DFT results

* an O vacancy near the interface of amorphous SiO2 on β-Ga2O3(-201), 2.9 Å into the β-Ga2O3 from interface 1, at a site bonded to 4 Ga: HSE (remark: one site in one model; one charge is only metastable; this method missed its lab check) thermodynamic transition level ε(0/-1) relative to the β-Ga2O3 VBM 4.24 eV, transition level below conduction band of β-Ga2O3 (0/-1) -0.05 eV, thermodynamic transition level ε(0/-1) relative to the valence band maximum of amorphous SiO2 5.08 eV, (0/-1) charge transition level below the CBM of amorphous SiO2 2.39 eV
* W on Ga's site with added H near the interface of amorphous Al2O3 on β-Ga2O3(-201), 7.0 Å into the β-Ga2O3 from interface 1: TASK (remark: one site in one model; the passivant doesn't stay bonded at the defect; its depth differs with its charge; not checked against measurements) thermodynamic transition level ε(+4/+3) relative to the β-Ga2O3 VBM 1.12 eV, thermodynamic transition level ε(+3/+2) relative to the β-Ga2O3 VBM 1.85 eV, thermodynamic transition level ε(+2/+1) relative to the β-Ga2O3 VBM 2.84 eV, thermodynamic transition level ε(+1/0) relative to the β-Ga2O3 VBM 3.68 eV